Computed values

DFT-r2SCAN run on hexagonal Ti (space group P6_3/mmc), vacancy-assisted aluminum migration, Ti-site substitutional–vacancy pair, vacancy also on the Ti site finished: magnetic moment of Al (at the transition state) = 0.0 μB, relaxation volume (at the transition state) = -7.4 Å³, shortest Al-Ti distance (at the transition state) = 2.62 Å